First-principles data

yttrium pyrogermanate [C2/m] / HSE06 / net magnetization 0.00 μB per atom
Ge3TeSe2 [P3m1] / r²SCAN+rVV10 / D_calc 5.74 g/cm3 / energy relative to competing phases 56 meV per atom / cohesion energy 3.47 eV/atom
Nb₂Mo₃Ni₇P₁₁S₂ [P3m1] / r2SCAN / cell volume per atom 14.1 Å3/atom
CeCoSi [Pnma] / r2SCAN / cell volume per atom 16.8 Å3/atom